{"formula": "HfNbAs", "sg": "Pnma", "case": "(101) surface", "xc": "DFT (r2SCAN)", "vacuum work function [eV]": 3.7}
{"formula": "tetragonal In8CoLi2(113) slab", "sg": "P4/mmm, No. 123", "xc": "DFT (r2SCAN)", "vacuum work function [eV]": 4.0}
{"formula": "Fe2Co3Ge", "sg": "P-3m1", "case": "(11-20) surface", "xc": "DFT (r2SCAN)", "vacuum work function [eV]": 4.8}
{"formula": "orthorhombic Cd2RhTh(170) slab", "sg": "Cmcm, No. 63", "xc": "DFT (r2SCAN)", "vacuum work function [eV]": 3.6}
{"formula": "Ta4Ir5", "sg": "I4/mmm", "case": "(211) surface", "xc": "DFT (r2SCAN)", "vacuum work function [eV]": 4.3}
{"formula": "zirconium sulfocarbide MAX phase(10-12) slab", "xc": "DFT (r2SCAN)", "vacuum work function [eV]": 3.2}
{"formula": "Cu2ScTe3", "sg": "C2/m", "case": "(10-1) surface", "xc": "r²SCAN+rVV10", "vacuum work function [eV]": 5.1}
{"formula": "tetragonal Sn2Mg4Na(100) slab", "sg": "P42/mnm, No. 136", "xc": "DFT (r2SCAN)", "vacuum work function [eV]": 3.1}
{"formula": "tetragonal OsLiGe4(001) slab", "sg": "I4/mcm, No. 140", "xc": "DFT (r2SCAN)", "vacuum work function [eV]": 2.8}
{"formula": "ScTiAs", "sg": "I4/mmm", "case": "(001) surface", "xc": "DFT (r2SCAN)", "vacuum work function [eV]": 2.5}
{"formula": "monoclinic ReSc3O(10-1) slab", "sg": "C2/m, No. 12", "xc": "DFT (r2SCAN)", "vacuum work function [eV]": 2.9}
{"formula": "beta-elemental gallium(110) slab", "xc": "DFT (r2SCAN)", "vacuum work function [eV]": 4.1, "expt.": "Ga (Cmce): work function 4.19 eV"}